Calculated properties

amorphous HfO2 with 6.7 F per nm², surface Hf atom (bonded to 3 O and 3 F, and to O of the adsorbate; 2.7 Å below the adsorbate-free surface's top heavy atom) beside intact adsorbed H2O, coverage 0.84 per nm² by PBEsol ΔSCF on r2SCAN+rVV10 geometries (remark: its lab check passed, but had no case like this; one small patch, and a learned potential made the glass; the surface is metastable, as it has a lower form; its calibration, in a metal, may not carry over; a bond of the surface opens; less sure for a transition metal in a compound) => EB(Hf 4f7/2) (adsorbate-free surface E_vac = 0, calibrated to one experimental line) 22.23 eV